- Sn4LiKTe5 (I-4): PBE me* 0.34 m₀
- SiN (Pbca): r²SCAN me* 1.23 m₀